Computed values

At the r²SCAN level, S on Si's site at the Frank partial of interstitial type in Si (Fd-3m) (Burgers vector 1/3⟨111⟩, line along ⟨110⟩, fault plane (111), core structure: 5/7 ring, with every atom fourfold, one defect per 15.4 Å of line) shows a S nearest-neighbour distance at the dislocation core (q = 0) of 2.20 Å, a Löwdin atomic charge of S at the dislocation core (defect charge state 0) of -0.21 e, a distance r from the core center, most stable site, charge state 0 of 0.6 Å and an excess Voronoi volume of its most stable site in the clean dislocation core, for charge state 0 of -2.9 %.
At the r²SCAN level, S on As's site at the Ga core of the Frank partial of vacancy type in GaAs (F-43m) (Burgers vector 1/3⟨111⟩, line along ⟨110⟩, fault plane (111), lowest core structure found, one defect per 16.0 Å of line) shows a shortest interatomic distance from S in the bulk crystal (charge state +1) of 2.49 Å and a Löwdin partial charge of S in the bulk for the +1 charge state of -0.10 e.